Calculated properties

| Crystal | Case | Method | Remark | Favoured charge state with the Fermi energy at the 4H-SiC VBM [e] | Equilibrium charge state at EF = EC in 4H-SiC [e] |
|---|---|---|---|---|---|
| near-interface O vacancy in SiO2/4H-SiC(11-20) | 3.0 Å into the amorphous SiO2 from interface 2, at a site bonded to 2 Si | HISS | one site in one model; shallow levels aren't counted | 2 | 0.00 |